DFT results

| crystal | space group | system | method | RPBE formation energy with respect to the mixture of competing phases [meV atom⁻¹] |
|---|---|---|---|---|
| Hf₂PdTi₂ | I4/mmm | compare: mixture | RPBE against the same mixture relaxed again | 52 |